First-principles data

With rev-vdW-DF2, we obtain for the CH2NC(CH3)NC + O → CHNC(CH3)NC + OH reaction with all species adsorbed on Ru(0001) (remark: not checked against measurements) a reaction energy (each species adsorbed separately) of 0.37 eV.
With RPBE//rev-vdW-DF2, we obtain for the reaction MoO2Br2* → MoOBr2* + O* on Mo(110) (remark: this method puts whole depositions too far uphill) a reaction energy (each species adsorbed separately) of -0.13 eV.